r2SCAN meta-GGA gives Ca3PtIn3Ge2 in P-62m (remark: metallic, and in good metals electrons carry most of the heat) a K/G of 1.49, a longitudinal sound velocity of 4.41 km/s, a transverse sound velocity of 2.63 km/s, a vm of 2.91 km/s, a characteristic Debye temperature Θ of 305 K and a lower limit of lattice thermal conductivity of 0.67 W/(m·K).